solution-phase equilibrium C2H5NO2 + [Hf(OH)2(H2O)6]²⁺ ⇌ [Hf(C2H4NO2)(OH)(H2O)4]²⁺ + 3 H2O (solvent: water), ligand, in any protonation state: acetohydroxamate by ωB97M-V/C-PCM//B3LYP-D4 with no outer waters (remark: not checked against measurements, and ωB97M-V/SMD's mean absolute error on binding constants is 9.3 log units) => log Keq at 25 °C 12.4